First-principles data

CsFe(SO4)2 (P-3m1) by r2SCAN+U => mean Bader charge (Cs) 0.93 e, mean Bader charge (Fe) 2.12 e, mean Bader charge (S) 4.14 e, mean Bader charge (O) -1.42 e
Hf2Ti3Fe2 (C2/m) by r2SCAN => mean Bader charge (Hf) 0.67 e, mean Bader charge (Ti) 0.90 e, mean Bader charge (Fe) -2.03 e
Y3Zn3Ga (Imm2) by r2SCAN => mean Bader charge (Y) 1.49 e, mean Bader charge (Zn) -1.14 e, mean Bader charge (Ga) -1.05 e
Ba2Pd3AgGa4 (P-4m2) by r2SCAN => mean Bader charge (Ba) 1.26 e, mean Bader charge (Pd) -0.87 e, mean Bader charge (Ag) -0.47 e, mean Bader charge (Ga) 0.14 e
ScMo2O7F (P2/c) by r2SCAN => mean Bader charge (Sc) 2.24 e, mean Bader charge (Mo) 2.84 e, mean Bader charge (O) -1.02 e, mean Bader charge (F) -0.77 e
ZnCoO(PO4) (P-1) by r2SCAN+U => mean Bader charge (Zn) 1.42 e, mean Bader charge (Co) 1.73 e, mean Bader charge (P) 3.87 e, mean Bader charge (O) -1.40 e
TmNi4As2 (P42/mnm) by r2SCAN => mean Bader charge (Tm) 1.67 e, mean Bader charge (Ni) -0.05 e, mean Bader charge (As) -0.73 e
LiFe2Cl6 (C2) by r2SCAN+U+rVV10 => mean Bader charge (Li) 0.92 e, mean Bader charge (Fe) 1.46 e, mean Bader charge (Cl) -0.64 e
Sr3Ni2O6 (I4/mmm) by r2SCAN+U => mean Bader charge (Sr) 1.59 e, mean Bader charge (Ni) 1.32 e, mean Bader charge (O) -1.24 e
ScAuIn2 (P4/mmm) by r2SCAN => mean Bader charge (Sc) 1.48 e, mean Bader charge (Au) -1.23 e, mean Bader charge (In) -0.13 e
YCrTiO5 (Pbam) by r2SCAN+U => mean Bader charge (Y) 2.29 e, mean Bader charge (Cr) 1.87 e, mean Bader charge (Ti) 2.33 e, mean Bader charge (O) -1.30 e
RaBiO(BO3) (Pnma) by r2SCAN => mean Bader charge (Ra) 1.68 e, mean Bader charge (Bi) 1.78 e, mean Bader charge (B) 2.39 e, mean Bader charge (O) -1.46 e
InHfS2 (P3m1) by r2SCAN+rVV10 => mean Bader charge (In) 0.33 e, mean Bader charge (Hf) 2.11 e, mean Bader charge (S) -1.22 e
C12H13N5O2 (P-1) by r2SCAN+rVV10 => mean Bader charge (C) 0.45 e, mean Bader charge (H) 0.15 e, mean Bader charge (O) -0.88 e, mean Bader charge (N) -1.13 e
Ba2PoF2 (I4/mmm) by r2SCAN+rVV10 => mean Bader charge (Ba) 1.55 e, mean Bader charge (Po) -1.37 e, mean Bader charge (F) -0.86 e
CsH5I2O6F4 (P21/c) by r2SCAN => mean Bader charge (Cs) 0.94 e, mean Bader charge (H) 0.66 e, mean Bader charge (I) 2.85 e, mean Bader charge (O) -1.17 e, mean Bader charge (F) -0.72 e
SrCaLa2Co (P4/mmm) by r2SCAN => mean Bader charge (Sr) 1.08 e, mean Bader charge (Ca) 0.05 e, mean Bader charge (La) 0.33 e, mean Bader charge (Co) -1.79 e
Ti3MoCo2 (P4/mmm) by r2SCAN => mean Bader charge (Ti) 1.23 e, mean Bader charge (Mo) -1.16 e, mean Bader charge (Co) -1.27 e
protactinium oxytribromide (PaOBr3) (C2/m) by r2SCAN+rVV10 => mean Bader charge (Pa) 2.69 e, mean Bader charge (O) -1.20 e, mean Bader charge (Br) -0.50 e
Na2CaZrO4 (P2/m) by r2SCAN => mean Bader charge (Na) 0.87 e, mean Bader charge (Ca) 1.52 e, mean Bader charge (Zr) 2.58 e, mean Bader charge (O) -1.46 e
Sm3Mn4Sn4 (Immm) by r2SCAN => mean Bader charge (Sm) 1.42 e, mean Bader charge (Mn) 0.23 e, mean Bader charge (Sn) -1.29 e
MoCrB2 (I-4m2) by r2SCAN => mean Bader charge (Mo) 0.72 e, mean Bader charge (Cr) 0.89 e, mean Bader charge (B) -0.80 e
LaScPd (P4/nmm) by r2SCAN => mean Bader charge (La) 0.99 e, mean Bader charge (Sc) 1.42 e, mean Bader charge (Pd) -2.41 e
praseodymium niobate (PrNbO4) (C2/c) by r2SCAN => mean Bader charge (Pr) 2.31 e, mean Bader charge (Nb) 2.77 e, mean Bader charge (O) -1.27 e
CuMo6Te6 (C2) by r2SCAN+rVV10 => mean Bader charge (Cu) 0.23 e, mean Bader charge (Mo) 0.47 e, mean Bader charge (Te) -0.51 e
cesium triborate (CsB3O5) (P212121) by r2SCAN => mean Bader charge (Cs) 0.91 e, mean Bader charge (B) 2.43 e, mean Bader charge (O) -1.64 e
C13H10CdFNO5 (P-1) by r2SCAN+rVV10 => mean Bader charge (N) -1.34 e, mean Bader charge (H) 0.21 e, mean Bader charge (Cd) 1.36 e, mean Bader charge (C) 0.38 e, mean Bader charge (O) -1.25 e, mean Bader charge (F) -0.70 e
Hf3TaB4 (Pm) by r2SCAN => mean Bader charge (Hf) 1.43 e, mean Bader charge (Ta) 0.89 e, mean Bader charge (B) -1.29 e
Ca2YW2O8(AsO4) (I41/a) by r2SCAN => mean Bader charge (Ca) 1.67 e, mean Bader charge (Y) 2.33 e, mean Bader charge (W) 3.03 e, mean Bader charge (As) 2.83 e, mean Bader charge (O) -1.21 e
Sr2FeO3Cl (P4/nmm) by r2SCAN+U => mean Bader charge (Sr) 1.60 e, mean Bader charge (Fe) 1.80 e, mean Bader charge (O) -1.39 e, mean Bader charge (Cl) -0.82 e
Mg4IrPd2 (R-3m) by r2SCAN => mean Bader charge (Mg) 1.54 e, mean Bader charge (Ir) -2.15 e, mean Bader charge (Pd) -2.01 e
PuTi2O6 (C2/m) by r2SCAN+U => mean Bader charge (Pu) 2.57 e, mean Bader charge (Ti) 2.39 e, mean Bader charge (O) -1.23 e